First-principles data

r2SCAN+rVV10 gives the 121Sb Mössbauer parameters of GaHgSbTe (R3m, rhombohedral) a δIS (Sb, rel. to InSb) of 0.42 mm/s, a Mössbauer quadrupole coupling of antimony of 0.25 mm/s, an antimony electric field gradient (Vzz) of -0.58 ×10²¹ V/m² and an EFG asymmetry (Sb) of 0.00.

r2SCAN gives the 121Sb Mössbauer parameters of RuMgSb (P4/nmm, tetragonal) a δIS (Sb, rel. to InSb) of 1.88 mm/s, a Mössbauer quadrupole coupling of antimony of 6.39 mm/s, an antimony electric field gradient (Vzz) of -14.6 ×10²¹ V/m² and an EFG asymmetry (Sb) of 0.00.